First-principles data

Crystal & Case & Method & Remark & Y 3d binding-energy shift from the defect-free crystal in the initial-state approximation (average of 6 atoms 3.6 Å from the defect center) [eV] & Y 3d binding-energy shift from the defect-free crystal in the initial-state approximation (average of 3 atoms 4.0 Å from the defect center) [eV] \\
\hline
bixbyite yttrium sesquioxide & Bi-for-Y substitution (Bi$_\text{Y}$), charge +2, on the Y site with 6 O at 2.28 Å & r²SCAN & such values missed their lab check, which had only other elements & 0.68 & 0.53 \\